DFT results

Compound, System, Functional, Remark, net areal density of Ru atoms added per cycle at 200 °C [atoms/nm²], net areal density of Ru atoms added per cycle at 300 °C [atoms/nm²], net areal density of Ru atoms added per cycle at 400 °C [atoms/nm²]
"thermal ALD of Ru on Ru(0001) from Ru(chd)(CO)3, then O2, then H2", "doses: 10 Pa for 2 s then 100 Pa for 10 s then 100 Pa for 10 s, with 5 s purges, chd: 1,3-cyclohexadiene", a mean-field microkinetic model on optB88-vdW//rev-vdW-DF2 (worse than guessing on published processes), "this model missed its lab check; the model has no sink for the precursor's carbon, so any that stays limits growth; unlimited, CVD-like growth from an endless supply of gas, with solid C favoured", 1900, 85000, 120000